Compound; Symmetry; System; Method; Remark; Result
ordered Hf0.75Zr0.25O2; Pmm2; -; LDA; -; "density 9.855 g cm⁻³; mean distance to the closest neighbouring atom 2.055 Å; unit cell dimension a 3.536 Å; b lattice parameter 7.071 Å; cell parameter along the c axis 5.085 Å; avg. NN distance at the Zr site (4 neighbors) 2.068 Å"
Li4VO4; Cmcm; -; PBE+U; -; formation energy from the elements -2.37 eV atom⁻¹
Zn3Ag5; Pm; -; SevenNet-0 (machine-learned potential); without LO-TO splitting; maximum zone-center phonon frequency (no LO-TO splitting) 156 1/cm
HfSi5N8; I-4; -; GFN1-xTB (tight binding); -; m_e* 4.35 m₀
Sn4Ge2HfSiO16; Fmmm; -; r2SCAN; -; distance from germanium to the furthest atom in its first coordination sphere 2.019 Å
cubic SrF2; Fm-3m; -0.5% biaxial strain in the (110) plane; PBEsol; -; "elastic strain energy 0.317 meV/atom; average in-plane stress (tensile positive) -0.637 GPa"
GaAl2As3; P3m1; -; GW (G₀W₀@PBE); -; calculated minimum vertical band gap 1.444 eV
ordered Sc0.8Ga0.2N; C2/m; -; PBE; without LO-TO splitting; maximum zone-center phonon frequency (no LO-TO splitting) 605 1/cm
TlBiGe2N4; I-4; -; PBE; doubtful; D(E) averaged from about 0.2 eV below to about 0.2 eV above E_F 0.220 states/eV per atom
CuPt-ordered InAs0.5Sb0.5; -; -0.75% equibiaxial strain in (10-10); CHGNet 0.3.0 (machine-learned potential); -; "elastic strain energy 0.080 meV/atom; average in-plane stress (tensile positive) -0.029 GPa"
CuInF4; C2/m; -0.8% equibiaxial strain in (001); PBE+D3(BJ); "doubtful; without LO-TO splitting"; maximum zone-center phonon frequency (no LO-TO splitting) 417 1/cm
BaAl2PbO6; R32; -; PBE; -; "unit cell dimension a 5.463 Å; cell parameter along the c axis 13.58 Å; density 7.019 g cm⁻³; mean distance to the closest neighbouring atom 2.045 Å; minimum first-shell distance around Pb 2.233 Å; distance from lead to the furthest atom in its first coordination sphere 2.233 Å"
Na2Ba2H3F3; P-4m2; under 3 GPa pressure; PBEsol; -; "unit cell dimension a 4.116 Å; cell parameter along the c axis 8.226 Å; density 4.536 g cm⁻³; mean distance to the closest neighbouring atom 2.200 Å; minimum first-shell distance around F 2.065 Å; distance from fluorine to the furthest atom in its first coordination sphere 2.107 Å"
Hf2ZrS6; -; atomically thin sheet, +2% in-plane biaxial strain; PBEsol; -; CBM depth below vacuum 5.17 eV
CdPt7; Fm-3m; -; PET-OMat-S (machine-learned potential); -; V/N 16.0 Å^3/atom
ReNa2Cl6; R-3; -; optB86b-vdW; not the ground state; largest atomic spin magnetic moment 2.351 Bohr magnetons